Calculations on Rb2InGaSe4 (I-42m) with PBEsol yield an E_form of -0.90 eV atom⁻¹.
Calculations on Br1 Sb1 Ta1 (P3m1) with LDA yield a calculated E_gap of 0.00 eV.
Calculations on B-Ta2O5 (C2/c) (+2.25% shear strain between [001] and [010]) with HSE06@PBE yield a calculated E_gap of 5.00 eV. In experiments on unstrained Ta2O5 (phase not stated), the band gap is 3.9 eV.
With SCAN, we obtain for O4 Si1 Sn1 (F-43m) a calculated direct gap Eg,dir of 3.820 eV.